{"formula": "amorphous In-Ga-O with In:Ga = 1:1", "case": "O atom (neighbours Ga at 1.89 Å (which has 4 O), In at 2.14 Å (6 O), Ga at 2.18 Å (5 O), In at 2.37 Å (6 O); 2.63 Å from the defect) at interstitial H (charge -1; as H on metal; nearest metals Ga at 1.8 Å, In at 2.0 Å, In at 2.7 Å, In at 3.1 Å and In at 3.4 Å)", "xc": "r2SCAN meta-GGA", "remark": "such values missed their lab check; a learned potential made the glass; usually not the lowest form at this charge; includes a lasting rearrangement of the glass", "C_Q (e²qQ/h) of ¹⁷O [MHz]": 1.76, "EFG tensor asymmetry": 0.67}
{"formula": "am-Ga₂O₃", "case": "O atom (bonded to 3 Ga; 1.52 Å from the defect) at interstitial H (charge +1; as a hydroxyl; nearest metals Ga at 2.2 Å, Ga at 2.3 Å, Ga at 2.6 Å, Ga at 2.9 Å and Ga at 2.9 Å)", "xc": "LAK on r2SCAN geometries", "remark": "such values missed their lab check; a learned potential made the glass; includes a lasting rearrangement of the glass", "C_Q (e²qQ/h) of ¹⁷O [MHz]": 4.47}
{"formula": "amorphous InGaZnO4 (cooled at 3 K/ps)", "case": "O atom (bonded to 1 In, 1 Ga and 1 Zn; 3.51 Å from the defect) at interstitial H (charge -1; as a hydroxyl; nearest metals Ga at 2.6 Å, Ga at 2.6 Å, Zn at 3.1 Å, Zn at 3.1 Å and Zn at 3.2 Å)", "xc": "r2SCAN meta-GGA", "remark": "such values missed their lab check; a learned potential made the glass; metals trap two of the electrons, and in HSE06 such forms are almost never as stable as charge +1; includes a lasting rearrangement of the glass", "C_Q (e²qQ/h) of ¹⁷O [MHz]": -2.27, "EFG tensor asymmetry": 0.60}
{"formula": "a-In–Ga–Zn–O with cation ratio In:Ga:Zn = 10:1:1", "case": "O atom (bonded to 4 In at 2.09 to 2.22 Å), defect-free, quenched sample 2", "xc": "HSE06 on r2SCAN geometries", "remark": "such values missed their lab check; a learned potential made the glass", "C_Q (e²qQ/h) of ¹⁷O [MHz]": 1.83}